Computed values

According to LDA on r2SCAN+rVV10 geometries, a short-circuited W(110)/Hf0.5Zr0.5O2(001)/W(110) capacitor with a polar Pca2_1 film (8 cation planes thick, ordered alloy, bcc W strained to fit the film, abrupt single-domain model, polarization counted from cubic fluorite, with 1/6 O removed for each outermost cation at its top interface, polarized toward the top interface) (remark: the same calculation in HSE06 missed its lab check) has an electron SBH at the interface on the tail side of the polarization vector of 1.31 eV, an n-type SBH (polarization into the interface) of 1.41 eV, a hole barrier Φh at the interface with negative bound polarization charge of 2.69 eV and a φBp at the interface where P points from the film into the electrode of 2.59 eV. At the PBEsol with a finer k-mesh on r2SCAN+rVV10 geometries level, a shorted capacitor of tetragonal (P4mm) BaTiO3 (001) between Ag(001) electrodes (16 cation planes thick, ending in TiO2 below and BaO above, fcc Ag strained to fit the film, abrupt single-domain model, polarized toward the top interface) (remark: the same calculation in HSE06 missed its lab check; carriers spilled into the film in r2SCAN+rVV10, so barriers and fields reflect a pinned band edge, not the interface) shows an electron SBH at the interface on the tail side of the polarization vector of -0.03 eV, an n-type SBH (polarization into the interface) of -0.03 eV, a hole barrier Φh at the interface with negative bound polarization charge of 1.86 eV and a φBp at the interface where P points from the film into the electrode of 1.85 eV. According to PBEsol with a finer k-mesh on r2SCAN+rVV10 geometries, WZ GaN(0001) between Zr-terminated ZrB2(0001) plates with no voltage across them (single-domain film of 8 cation layers, abrupt interfaces, AlB2-type ZrB2 coherently strained to the film) (remark: the same calculation in HSE06 missed its lab check; carriers spilled into the film in r2SCAN+rVV10, so barriers and fields reflect a pinned band edge, not the interface; in GaN, electron barriers came out too high and hole barriers too low) has an electron SBH at the interface on the tail side of the polarization vector of -1.06 eV, an n-type SBH (polarization into the interface) of 0.39 eV, a hole barrier Φh at the interface with negative bound polarization charge of 2.93 eV and a φBp at the interface where P points from the film into the electrode of 1.49 eV. At the PBEsol in Quantum ESPRESSO on r2SCAN+rVV10 geometries level, a wurtzite Al0.67Sc0.33N(0001) film sandwiched between C-terminated TiC(111) electrodes under short-circuit conditions (single-domain film 8 cation planes thick, less abundant cation ordered in zigzag chains, TiC in the rock-salt structure strained to match the film) (remark: the same calculation in HSE06 missed its lab check; the electrode is strained by up to 7.1%; an electrode reconstructed; an interface reacted; a band edge is near the Fermi level in r2SCAN+rVV10, so carriers may spill into the film) shows an electron SBH at the interface on the tail side of the polarization vector of 2.49 eV, an n-type SBH (polarization into the interface) of 1.13 eV, a hole barrier Φh at the interface with negative bound polarization charge of -0.07 eV and a φBp at the interface where P points from the film into the electrode of 1.30 eV. According to PBEsol on r2SCAN+rVV10 geometries, a zero-bias junction of FE HfO2(001) (Pca2_1) with C-terminated TaC(111) on both sides (8 cation planes thick, rock-salt TaC strained to fit the film, single domain, polarization counted from cubic fluorite) (remark: the same calculation in HSE06 missed its lab check; an electrode reconstructed; an interface reacted) has an electron SBH at the interface on the tail side of the polarization vector of 2.39 eV, an n-type SBH (polarization into the interface) of 2.80 eV, a hole barrier Φh at the interface with negative bound polarization charge of 2.13 eV and a φBp at the interface where P points from the film into the electrode of 1.71 eV. According to PBEsol on r2SCAN+rVV10 geometries, a short-circuited thin-film capacitor of (001)-oriented P4mm BaTiO3 contacted by the RuO2 planes of two SrRuO3(001) electrodes (17 cation planes thick, ending in BaO, cubic perovskite SrRuO3 strained to fit the film, abrupt single-domain model, with Sr in place of all the outermost cations at its top interface, polarized toward the top interface) (remark: the same calculation in HSE06 missed its lab check; sensitive to spin; a band edge may be pinned at the Fermi level) has an electron SBH at the interface on the tail side of the polarization vector of 0.78 eV, an n-type SBH (polarization into the interface) of 0.13 eV, a hole barrier Φh at the interface with negative bound polarization charge of 1.02 eV and a φBp at the interface where P points from the film into the electrode of 1.68 eV. At the PBEsol with a finer k-mesh on r2SCAN+rVV10 geometries level, a zero-bias junction of FE Hf0.5Zr0.5O2(001) (Pca2_1) with O-terminated RuO2(100) on both sides (8 cation planes thick, ordered alloy, rutile RuO2 strained to fit the film, abrupt single-domain model, polarization counted from cubic fluorite) (remark: the same calculation in HSE06 missed its lab check; sensitive to spin; the film became distorted at an interface) shows an electron SBH at the interface on the tail side of the polarization vector of 3.22 eV, an n-type SBH (polarization into the interface) of 1.77 eV, a hole barrier Φh at the interface with negative bound polarization charge of 0.79 eV and a φBp at the interface where P points from the film into the electrode of 2.24 eV. According to TASK on r2SCAN+rVV10 geometries, a short-circuited Zr(0001)/wurtzite Al0.67Sc0.33N(0001)/Zr(0001) capacitor (single-domain film of 8 cation layers, zigzag-chain ordering of the minority cation, hcp Zr coherently strained to the film) (remark: the same calculation in HSE06 missed its lab check; an interface reacted) has an electron SBH at the interface on the tail side of the polarization vector of 0.51 eV, an n-type SBH (polarization into the interface) of 0.52 eV, a hole barrier Φh at the interface with negative bound polarization charge of 3.37 eV and a φBp at the interface where P points from the film into the electrode of 3.36 eV. At the RPBE on r2SCAN+rVV10 geometries level, a shorted capacitor of monoclinic (P21/c) HfO2 (001) between Si-ended CoSi2(001) electrodes (8 cation planes thick, clamped to the polar phase's lattice, twofold axis a along the polar phase's long axis, fluorite-type CoSi2 strained to fit the film, abrupt single-domain model) (remark: the same calculation in HSE06 missed its lab check; the electrode is strained by up to 5.6%) shows a (φn,top + φn,bottom)/2 of 0.76 eV and an EF − E_VBM (mean of both interfaces) of 3.44 eV. At the PBEsol on r2SCAN+rVV10 geometries level, a polar tetragonal (P4mm) BaTiO3(001) slab between the (001) faces of two short-circuited iridium electrodes (16 cation planes thick, ending in TiO2 below and BaO above, fcc Ir strained to fit the film, abrupt single-domain model, polarized away from the top interface) (remark: the same calculation in HSE06 missed its lab check; carriers spilled into the film in r2SCAN+rVV10, so barriers and fields reflect a pinned band edge, not the interface) shows an electron SBH at the interface on the tail side of the polarization vector of -0.10 eV, an n-type SBH (polarization into the interface) of -0.25 eV, a hole barrier Φh at the interface with negative bound polarization charge of 1.92 eV and a φBp at the interface where P points from the film into the electrode of 2.06 eV. According to r2SCAN+rVV10, a wurtzite Al0.75Sc0.25N(0001) thin-film capacitor with its top and bottom Cr(111) electrodes shorted together (t = 8 cation layers, ordered zigzag chains of minority cations, bcc Cr strained to film, monodomain, abrupt interfaces) (remark: the same calculation in HSE06 missed its lab check; the electrode is strained by up to 7.1%; an electrode reconstructed; sensitive to spin) has an electron SBH at the interface on the tail side of the polarization vector of 1.66 eV, an n-type SBH (polarization into the interface) of 1.73 eV, a hole barrier Φh at the interface with negative bound polarization charge of 2.37 eV and a φBp at the interface where P points from the film into the electrode of 2.30 eV. At the LDA on r2SCAN+rVV10 geometries level, a zero-bias junction of FE Hf0.5Zr0.5O2(001) (Pca2_1) with O-terminated IrO2(100) on both sides (8 cation planes thick, ordered alloy, rutile IrO2 strained to fit the film, abrupt single-domain model, polarization counted from cubic fluorite) (remark: the same calculation in HSE06 missed its lab check; the film became distorted at an interface) shows an electron SBH at the interface on the tail side of the polarization vector of 3.01 eV, an n-type SBH (polarization into the interface) of 1.39 eV, a hole barrier Φh at the interface with negative bound polarization charge of 0.96 eV and a φBp at the interface where P points from the film into the electrode of 2.58 eV. According to HSE06 band edges on the r2SCAN+rVV10 line-up, a shorted capacitor of wurtzite Zn0.67Mg0.33O (0001) between Nb-ended NbN(111) electrodes (8 cation planes thick, ordered alloy with zigzag chains of the rarer cation, rock-salt NbN strained to fit the film, single domain) (remark: this method missed its lab check; an interface reacted; carriers spilled into the film in r2SCAN+rVV10, so barriers and fields reflect a pinned band edge, not the interface) has an electron SBH at the interface on the tail side of the polarization vector of 0.36 eV, an n-type SBH (polarization into the interface) of -0.38 eV, a hole barrier Φh at the interface with negative bound polarization charge of 3.12 eV and a φBp at the interface where P points from the film into the electrode of 3.86 eV. At the PBEsol on r2SCAN+rVV10 geometries level, a wurtzite GaN(0001) thin-film capacitor with its top and bottom Ir(111) electrodes shorted together (ferroelectric: 8 cation layers, single domain, electrodes: FCC Ir strained to the ferroelectric, interfaces: abrupt) (remark: the same calculation in HSE06 missed its lab check; in GaN, electron barriers came out too high and hole barriers too low) shows an electron SBH at the interface on the tail side of the polarization vector of 0.81 eV, an n-type SBH (polarization into the interface) of 1.33 eV, a hole barrier Φh at the interface with negative bound polarization charge of 1.10 eV and a φBp at the interface where P points from the film into the electrode of 0.57 eV. At the TASK on r2SCAN+rVV10 geometries level, a short-circuited SrRuO3(001)/wurtzite Al0.67Sc0.33N(0001)/SrRuO3(001) capacitor with RuO2-terminated electrodes (8 cation planes thick, ordered alloy with zigzag chains of the rarer cation, cubic perovskite SrRuO3 strained to fit the film, single domain) (remark: the same calculation in HSE06 missed its lab check; the electrode is strained by up to 6.2%; an electrode reconstructed; an interface reacted; a band edge is near the Fermi level in r2SCAN+rVV10, so carriers may spill into the film) shows an electron SBH at the interface on the tail side of the polarization vector of 3.40 eV, an n-type SBH (polarization into the interface) of 1.91 eV, a hole barrier Φh at the interface with negative bound polarization charge of 0.08 eV and a φBp at the interface where P points from the film into the electrode of 1.57 eV. According to LDA on r2SCAN+rVV10 geometries, a shorted capacitor of polar (Pca21) Hf0.5Zr0.5O2 (111) between Al(111) electrodes (6 cation planes thick, ordered alloy, fcc Al strained to fit the film, abrupt single-domain model, polarization counted from cubic fluorite) (remark: the same calculation in HSE06 missed its lab check) has an electron SBH at the interface on the tail side of the polarization vector of 0.73 eV, an n-type SBH (polarization into the interface) of 0.82 eV, a hole barrier Φh at the interface with negative bound polarization charge of 3.24 eV and a φBp at the interface where P points from the film into the electrode of 3.14 eV.